DFT results

| crystal | space group | system | functional | remark | substitution energy E_sub [eV] |
|---|---|---|---|---|---|
| HgO6PdRh2 | Cmmm | nitrogen substituting for oxygen (2-fold site), 1-in-18 replacement | r2SCAN+D3(BJ) | - | 2.64 |
| Cu4Ti3 | I4/mmm | magnesium substituting for titanium (10-fold site), 1-in-15 replacement | r²SCAN | - | 0.40 |
| AlCo2Si2 | P-3m1 | gold substituting for cobalt, 1-in-12 replacement | DFT-LDA | doubtful: it includes the strain energy of another functional's geometry | 2.06 |
| B1 SSc | - | potassium substituting for scandium, 1-in-16 replacement | MS-B86bl | doubtful: it includes the strain energy of another functional's geometry | 1.51 |
| PdZn8 | I4/mmm | lithium substituting for zinc (next to 2 Pd and 10 Zn), 1-in-24 replacement | r²SCAN | - | -0.73 |
| triclinic BiNbO4 | - | zinc substituting for bismuth (6-fold site), 1-in-4 replacement | GGA-PBEsol | - | 1.57 |
| ScTiAg4 | P4/mmm | Pt substituting for Ag (next to 5 Ag, 4 Sc and 1 Ti), 1 in 16 | SevenNet-0 (machine-learned potential) | - | -1.80 |
| In2Sr2Zn | C2/m | magnesium substituting for zinc, 1-in-6 replacement | r2SCAN+D3(BJ) | - | 0.21 |
| AlCo3Sc2 | R-3m | cadmium substituting for aluminum, 1-in-4 replacement | r²SCAN | doubtful: the cells may be in different spin or electronic states, so their differences needn't come from the stated change | -0.92 |
| NNi2W3 | P4_132 | phosphorus substituting for nitrogen, 1-in-4 replacement | HSE | - | 3.36 |
| O4Sn2Ti | P4_2/mbc | tantalum substituting for tin, 1-in-8 replacement | r2SCAN+D3(BJ) | doubtful: a missing or small moment may come from starting with too little spin, or none | 0.71 |
| A15 AuTi3 | - | iridium substituting for gold, 1-in-8 replacement | r²SCAN | - | -0.93 |
| Gd3YO6 | R-3 | Ti substituting for Y (site 2 of 2), 1 in 4 | GGA-PBEsol | - | 2.23 |
| Ge9Pd25 | P-3 | antimony substituting for germanium (8-fold site), 1-in-9 replacement | DFT-LDA | doubtful: it includes the strain energy of another functional's geometry | 0.57 |
| Ag6GeO8S | I4_1/amd | cadmium substituting for silver (4-fold site), 1-in-12 replacement | HSE | doubtful: it includes the strain energy of another functional's geometry | -0.86 |
| Ga4N3P | Pm | arsenic substituting for nitrogen (site 3 of 3), 1-in-12 replacement | SevenNet-0+D3(BJ) (machine-learned potential) | - | 1.25 |
| Ba2ThAg2Se5 | C2/m | La substituting for Ba, 1 in 6 | rev-vdW-DF2 | doubtful: it includes the strain energy of another functional's geometry | 0.54 |
| AlCu4GaScTi | P4/mmm | germanium substituting for aluminum, 1-in-4 replacement | GAM | doubtful: it includes the strain energy of another functional's geometry | 0.25 |
| Cd5ZnS4Se2 | Pmm2 | Al substituting for Cd (next to 2 S and 2 Se), 1 in 20 | DFT-LDA | doubtful: it includes the strain energy of another functional's geometry | -0.33 |
| AgCuSb | P4/nmm | lead substituting for antimony, 1-in-8 replacement | HSE | doubtful: it includes the strain energy of another functional's geometry | 0.32 |
| Ti4GaGe7 | C2 | Si substituting for Ge (site 1 of 5), 1 in 28 | WC | doubtful: it includes the strain energy of another functional's geometry | -0.12 |
| BaCaO2 | Pnma | yttrium substituting for barium, 1-in-8 replacement | BLYP | doubtful: it includes the strain energy of another functional's geometry | 0.79 |
| SeTeZr | Cm | antimony substituting for tellurium (site 1 of 4), 1-in-12 replacement | rVV10 | - | 1.34 |
| SrPtPd2As | C2/m | Ba substituting for Sr, 1 in 6 | r²SCAN | - | 0.22 |
| Ca9O2Sn3 | P-3m1 | indium substituting for tin (site 2 of 2), 1-in-6 replacement | HSE | doubtful: it includes the strain energy of another functional's geometry | 1.22 |
| Be2LiNaP2 | P-3m1 | gold substituting for beryllium, 1-in-8 replacement | GGA-PBEsol | doubtful | 1.13 |
| Cu2S4SnZn | I-42m | rhenium substituting for tin, 1-in-5 replacement | PET-OMat-S (machine-learned potential) | - | 1.90 |
| Ag2Te2Se | P-1 | Pb substituting for Ag (next to 3 Ag and 5 Te), 1 in 12 | HSE | doubtful: it includes the strain energy of another functional's geometry | -0.09 |
| Pd7Rh | Fm-3m | manganese substituting for rhodium, 1-in-4 replacement | GGA-PBEsol | - | -0.89 |
| MgCdZn2O4 | Pmm2 | Hg substituting for Zn, 1 in 8 | vdW-DF-C09 | doubtful: it includes the strain energy of another functional's geometry | 2.28 |
| Hf3S5Se3Zr | P3m1 | vanadium substituting for hafnium (site 2 of 3), 1-in-9 replacement | SevenNet-0+D3(BJ) (machine-learned potential) | - | 2.71 |
| GaIr3Y2 | P6_3/mmc | zinc substituting for gallium, 1-in-6 replacement | r²SCAN | - | 0.76 |